Computed values

crystal	symmetry	case	lab value	theory	remark	result
S$_8$Ta$_2$VW	Pmm2	P$_\text{S}$ (next to 1 Ta and 2 V), substitution level 1/16	-	r²SCAN+D3(BJ)	-	lattice constant a 3.265 Å; lattice parameter b 12.13 Å; unit-cell edge length c 5.661 Å; ⟨d⟩ from the doped site to its 3 NNs 2.376 Å; relative change in volume per atom -0.260 %
Cd$_2$S$_5$SeZn$_4$	Cm	Se$_\text{i}^{0}$, 36-site supercell	-	HSE06	-	maximum host-atom displacement 1.155 Å
Pb$_3$S$_4$Sn	P2$_1$/m	Li$_\text{Pb}$ (site 2 of 3), substitution level 1/12	-	SG4	-	computed E$_{LUMO}$ − E$_{HOMO}$ 0.000 eV
Cu$_8$In	I4/mmm	-	-	HSE03	-	computed band gap 0.00 eV
epsilon-iron carbide	-	O$_\text{i}^{0}$, 24 atoms per supercell, pure elements as reference	-	HSE06	doubtful: it includes the strain energy of another functional's geometry	formation energy -1.00 eV
chalcopyrite CdSnP2	I-42d	-	band gap = 1.17 eV (chalcopyrite, direct, lowest interband transition A)	LDA	-	computed widest gap in the density of states around E$_F$ 0.202 eV; computed E$_{LUMO}$ − E$_{HOMO}$ 0.202 eV
AgCuZr	P$\bar{6}$m2	Hf$_\text{Zr}$, substitution level 1/12	-	SG4	-	DOS within ~0.4 eV of E$_F$ 0.651 states/eV per atom
Ta2W4Mo	Cm	neutral Ta-on-W antisite (site 1 of 4), 28-atom cell	-	r²SCAN+SOC	-	DOS within ~0.4 eV of E$_F$ 0.448 states/eV per atom
AuCu2Zn	I-4m2	-	-	optB88-vdW	-	computed band gap 0.00 eV
CCr$_2$Mo$_2$N$_3$	P3m1	vanadium dopant on a Cr site (site 1 of 2), V doping level: 12.5%	-	r2SCAN	-	lattice constant a 2.790 Å; unit-cell edge length c 10.88 Å; ⟨d⟩ from the doped site to its 6 NNs 2.070 Å; relative change in volume per atom 0.465 %
Sb$_6$SeSn$_3$Te$_{11}$	Cm	-	-	r²SCAN+rVV10	-	electron effective mass 0.17 m0
BeCN$_2$	I$\bar{4}$m2	(100) facet, thickness t = 11.8 Å	-	HSE06	-	surface energy γ 0.41 J/m^2
Mo$_6$Ti	Fmmm	-	-	HSEsol	-	computed band gap 0.00 eV
IrPdPt$_6$	P4/mmm	V$_\text{Pd}^{0}$, 32-site supercell	-	r2SCAN	-	average displacement of first-nearest-neighbor atoms away from the defect site -0.059 Å; maximum host-atom displacement 0.078 Å
L12 PdCu3	Pm-3m	Nb substituting for Pd, 1 in 8	-	HISS	-	DOS within ~0.4 eV of E$_F$ 0.251 states/eV per atom
ordered In$_{0.625}$Al$_{0.375}$As	R3m	Sn$_\text{Al}$ (site 1 of 3), substitution level 1/9	-	PBEsol	doubtful: it relaxed to a cell whose proportions differ from the given one's by over 8%	computed E$_{LUMO}$ − E$_{HOMO}$ 0.000 eV
ordered Sr$_{0.5}$Ca$_{0.5}$Si$_{0.25}$Ge$_{0.75}$N	Pm	-	-	PBEsol	doubtful: the cell and its end members may not have kept one structure	energy relative to the composition-weighted average of SrCaGe$_2$N$_2$ and SrCaSi$_2$N$_2$ in their P21/m forms 3.899 meV atom⁻¹
Ga$_3$La	C2/m	(001) facet, thickness t = 13.9 Å	-	LDA	-	DOS within ~0.2 eV of E$_F$ 0.370 states/eV per atom
NbPt$_2$	Immm	Pb$_\text{Pt}$, substitution level 1/18	-	MS1	doubtful: it includes the strain energy of another functional's geometry	substitution energy 2.32 eV
BiLaTe	Pnma	-	-	HSE06	-	computed widest gap in the density of states around E$_F$ 0.481 eV; computed E$_{LUMO}$ − E$_{HOMO}$ 0.481 eV
2H-chromium disulfide	P6$_3$/mmc	Al$_\text{Cr}$, substitution level 1/8	-	HSE06	doubtful	computed widest gap in the density of states around E$_F$ 0.335 eV; computed E$_{LUMO}$ − E$_{HOMO}$ 0.335 eV; total magnetic moment per cell 3 Bohr magnetons; highest spin magnetic moment among all atomic sites 2.556 Bohr magnetons
AuHf$_2$Pd$_2$	-	(001) surface slab, thickness t ≈ 10 Å (ordered-cell indices), Ni substitution at the outermost Au sites	-	PBEsol	-	DOS within ~0.2 eV of E$_F$ 0.660 states/eV per atom
Sc3ZrGa12	P4/mmm	neutral Ga vacancy (site 3 of 5), 32-atom cell	-	r²SCAN+rVV10	-	DOS within ~0.4 eV of E$_F$ 0.334 states/eV per atom
MgPt5P	P4/mmm	Sb substituting for P, 1 in 4	-	HISS	-	DOS within ~0.4 eV of E$_F$ 0.288 states/eV per atom